formula; symmetry; system; theory; strain energy [meV per atom]; mean in-plane stress σ_∥ (positive = tensile) [GPa]
10H-ZnS; P63mc; +3% biaxial strain in the (10-10) plane; SevenNet-0 (machine-learned potential); 13.64; 3.510